{"compound": "Ba3Zn6Al3SiGe2", "space_group": "C2", "method": "PBEsol", "average nearest-neighbor distance at the 16-coordinate Ba site [angstrom]": 3.429}